Within MACE-MPA-0 (machine-learned potential), a substitutional Ge impurity at the Si site (next to 6 Co, 1 Ru and 6 Si) in Co$_{3}$RuSi$_{4}$ (R3) (1 in every 16 substituted) is found to have a ΔE$_{sub}$ of 0.8 eV.
A substitutional Ge impurity at the P site in Al$_{2}$NP (R3m) (1 in every 7 substituted) was studied in GGA-PBEsol (remark: doubtful: it includes the strain energy of another functional's geometry), where its ΔE$_{sub}$ equals 2.1 eV.
A substitutional Zn impurity at the Ni site in Fe$_{3}$CoNi$_{2}$ (Pmmm) (1 in every 12 substituted) was studied in GGA-PBE, where its ΔE$_{sub}$ equals 0.1 eV.
A substitutional Sn impurity at the Si site in CoNi$_{3}$Si$_{8}$ (Pm$\bar{3}$m) (1 in every 16 substituted) was studied in PET-OMAD-S (machine-learned potential), where its ΔE$_{sub}$ equals 1.4 eV.
Within MACE-MPA-0 (machine-learned potential), a substitutional Ti impurity at the Mg site in MgCu$_{4}$Sn (F$\bar{4}$3m) (1 in every 4 substituted) is found to have a ΔE$_{sub}$ of 0.4 eV.
Within WC, a substitutional P impurity at the C site in TiNbC$_{2}$ (R$\bar{3}$m) (1 in every 14 substituted) (remark: doubtful: it includes the strain energy of another functional's geometry) is found to have a ΔE$_{sub}$ of 1.2 eV.
A substitutional Al impurity at the Si site (site 3 of 3) in TaSiC$_{2}$ (P3m1) (1 in every 9 substituted) was studied in GGA-PBE (remark: doubtful: it includes the strain energy of another functional's geometry), where its ΔE$_{sub}$ equals -0.5 eV.
Within PET-MAD-S 1.6 (machine-learned potential), Zr substituting for Ta in HfTa2C3 (C2/m) (1 in 10) is found to have a ΔE$_{sub}$ of -0.7 eV.
Sb substituting for Mo (next to 6 S) in Mo3CrS4Se4 (P3m1) (1 in 9) was studied in rVV10, where its ΔE$_{sub}$ equals 4.6 eV.
A substitutional Si impurity at the Ga site in In$_{5}$Ga$_{2}$AlSb$_{8}$ (Amm2) (1 in every 4 substituted) was studied in PET-MAD-S 1.6 (machine-learned potential), where its ΔE$_{sub}$ equals 1.0 eV.
A substitutional Al impurity at the Hg site in CdHgTe$_{2}$ (R3m) (1 in every 7 substituted) was studied in DFT-LDA (remark: doubtful: it includes the strain energy of another functional's geometry), where its ΔE$_{sub}$ equals -0.2 eV.
Hf substituting for Bi in demicheleite-(I) (BiSI) (Pnma) (1 in 8) was studied in r2SCAN+D3(BJ), where its ΔE$_{sub}$ equals -1.5 eV.